DFT results

interstitial N in a stack of orthorhombic Hf0.5Zr0.5O2 between W(001) electrodes with 6.0 more O per nm², 7.5×10¹³ cm⁻² in the outer plane of the electrode at interface 1 | HSE06 (remark: one site in one model; only its sign was checked against measurements) | change in n-type Schottky barrier height, ΔSBH_n (positive with rising EWF): 0.01 eV
amorphous WO3 with 4.1 OH per nm² (a model of tungsten's native oxide), reaction Ru(C6H6)(chd) → Ru(C6H6)* + chd (Ru(C6H6)(chd) = (benzene)(1,3-cyclohexadiene)ruthenium), 1.46 nm² cell | optB88-vdW//r2SCAN+rVV10 (remark: not checked against measurements; its electronic state is in doubt; may be too low, as electrons probably enter the slab's coarsely sampled conduction band; one patch of a glass that a learned potential made) | ΔE, separated reactants → separated products: 0.41 eV